| formula | symmetry | functional | volume [Å³/atom] |
|---|---|---|---|
| AgCrSnCl6 | P312 | r²SCAN+U+rVV10 | 24.6 |
| Cs3SrGe2Cl9 | P-3m1 | r²SCAN+rVV10 | 31.0 |
| BaCu2SiSeS3 | P1 | r²SCAN | 22.9 |
| CaYTeSe | R3m | r²SCAN+rVV10 | 27.2 |
| YPdSi3 | I4mm | r²SCAN | 17.2 |
| Ca3Ga2Al3 | P63/mmc | r²SCAN | 22.6 |
| CaTi3O(PO4)3 | P21/m | r²SCAN+U | 12.4 |
| MnZr3S6 | Cmc21 | r²SCAN | 19.6 |